Computed values

r²SCAN ΔSCF on r²SCAN+rVV10 geometries predicts that a Mn atom (in HMnO; bonded to O, and to 2 O of the surface) of the adsorbed product of the step O-Mn(EtCp)* + H2O → O-Mn(OH)* + EtCpH (earlier: Mn(EtCp)2 binds at O-H and loses EtCp as EtCpH) on low-cristobalite SiO$_2$ (101) facet terminated by single silanols at 4.9/nm² (adsorption density 0.61 nm⁻²) (remark: its lab check passed, but had no case like this; its calibration, in a metal, may not carry over; the product may have lower forms; less sure, as electrons probably drifted into a level that the hole pulls down; about the mean of a spin-split line; less sure for a transition metal in a compound) has a binding energy E$_b$ of the manganese 2p3/2 level with respect to the vacuum level of the surface without adsorbates (calibrated to one measured line) of 647.93 eV.